SrCeN2 (R-3m, no. 166) by r2SCAN -> electric field gradient (EFG) V_zz at nitrogen nuclei 0.86 ×10²¹ V/m², η of the EFG at N 0.00, absolute value of the nuclear quadrupole coupling constant of nitrogen 0.425 MHz, maximum nitrogen nuclear quadrupole resonance (NQR) frequency 0.319 MHz
Ca3PBr3 (I4132, no. 214) by r²SCAN+rVV10 -> electric field gradient (EFG) V_zz at bromine nuclei 6.05 ×10²¹ V/m², η of the EFG at Br 0.01, absolute value of the nuclear quadrupole coupling constant of bromine 45.2 MHz, maximum bromine nuclear quadrupole resonance (NQR) frequency 22.6 MHz
Y3MgSc3Se8 (R-3m) by r2SCAN -> electric field gradient (EFG) V_zz at yttrium nuclei 0.61 ×10²¹ V/m², η of the EFG at Y 0.78, electric field gradient (EFG) V_zz at magnesium nuclei 0.07 ×10²¹ V/m², η of the EFG at Mg 0.00, absolute value of the nuclear quadrupole coupling constant of magnesium 0.313 MHz, maximum magnesium nuclear quadrupole resonance (NQR) frequency 0.094 MHz
La5Ga2Sb (I4/mcm, no. 140) by r2SCAN -> electric field gradient (EFG) V_zz at antimony nuclei -3.30 ×10²¹ V/m², η of the EFG at Sb 0.00, absolute value of the nuclear quadrupole coupling constant of antimony 43.4 MHz, maximum antimony nuclear quadrupole resonance (NQR) frequency 13.0 MHz
Sc6Ru5Sn (Immm, no. 71) by r2SCAN -> electric field gradient (EFG) V_zz at tin nuclei 3.96 ×10²¹ V/m², η of the EFG at Sn 0.30
Sr4GaBi4 (P42/nmc, no. 137) by r²SCAN+rVV10 -> electric field gradient (EFG) V_zz at strontium nuclei -1.62 ×10²¹ V/m², η of the EFG at Sr 0.55, absolute value of the nuclear quadrupole coupling constant of strontium 11.9 MHz, maximum strontium nuclear quadrupole resonance (NQR) frequency 1.94 MHz, electric field gradient (EFG) V_zz at gallium nuclei 0.54 ×10²¹ V/m², η of the EFG at Ga 0.00
TlCr(SeO4)2 (P-3, no. 147) by r2SCAN -> electric field gradient (EFG) V_zz at thallium nuclei 7.28 ×10²¹ V/m², η of the EFG at Tl 0.00, electric field gradient (EFG) V_zz at chromium nuclei -1.18 ×10²¹ V/m², η of the EFG at Cr 0.03, absolute value of the nuclear quadrupole coupling constant of chromium 4.27 MHz, maximum chromium nuclear quadrupole resonance (NQR) frequency 2.13 MHz
Ba2PbB6O12 (R-3c, no. 167) by r2SCAN -> electric field gradient (EFG) V_zz at boron nuclei 2.56 ×10²¹ V/m², η of the EFG at B 0.62, absolute value of the nuclear quadrupole coupling constant of boron 2.51 MHz, maximum boron nuclear quadrupole resonance (NQR) frequency 1.33 MHz